DFT results

At the PBEsol level, CoMg₂O₃ (space group P3̄m1) shows a magnetic moment of 0.5 μ_B/atom.
At the HISS level, V3MoS5Se3 (space group P3m1) shows a magnetic moment of 0.3 μ_B/atom.
At the rev-vdW-DF2 level, alpha-AuO₂F₆ shows a magnetic moment of 0.1 μ_B/atom.
At the HISS level, CoIr7 (space group Fm-3m) shows a magnetic moment of 0.3 μ_B/atom.
At the PBEsol+U level, Gd₂N (space group R3̄m) shows a magnetic moment of 5.0 μ_B/atom.
According to r²SCAN, Mg3Pt6CoNi2 (space group C2/m) has a magnetic moment of 0.4 μ_B/atom.
At the HSE12 level, Mn₂SrBa₂O₈ (space group R3̄m) ((0001)-plane biaxial strain: +1.5%) shows a magnetic moment of 0.3 μ_B/atom.
According to HISS, Ni₂Au₄Ti₂B (space group I4/mmm) has a magnetic moment of 0.4 μ_B/atom.